DFT results

According to DFT-PBEsol, monoclinic Cs₂CaCd₂S₄ (C2/m) has an E_f of -1.22 eV per atom. According to rev-vdW-DF2, orthorhombic ordered W₀.₅Mo₀.₅O₂ (Amm2) has a lowest optical phonon frequency at Γ (imaginary shown as negative) of 196.4 cm⁻¹.